SrC2 (strontium carbide) (C2/m) by HSE06 hybrid DFT -> theoretical band gap Eg 3.7 eV
MgCd3Hg3S7 (P1), Al substituting for Cd (site 1 of 3), 1 in 6 by SevenNet-l3i5 (machine-learned potential) -> substitution energy E_sub -1.0 eV
InO (indium oxide) (I4/mmm) by HSE06 hybrid DFT -> V/N 18 Å³/atom
Ba-Mg-Au-Ga compound BaMgAuGa2 (Imm2), (1 0 0) facet, 8.9 Å thick by HSE06 hybrid DFT -> electron work function 3.4 eV